DFT results

| Crystal | Symmetry | Functional | Remark | Result |
|---|---|---|---|---|
| Zr2SnS6 | C2/m | r2SCAN+rVV10 | - | theoretical density 4.02 g/cc; formation energy ΔEcp relative to the most competing phases 64 meV per atom; cohesive energy per atom 5.07 eV/atom |
| NbMnAuSnSi | Cm | r2SCAN | the magnetic order is undecided | largest local moment 4.27 Bohr magnetons; magnetic polarization J 0.51 T; abs(P(EF)) 10 %; energy of the lowest non-ferromagnetic order relative to the ferromagnetic state 0.0 meV per magnetic atom |